DFT results

Formula	System	Method	Remark	Minimum segregation energy over all sites, relative to a substitutional site in bulk Mo (negative if bound) [eV]
bcc Mo Σ19 (116)[11̄0] symmetric tilt grain boundary containing Pd	0.61 nm² per solute atom	DFT-r2SCAN	this method missed its lab check	-1.42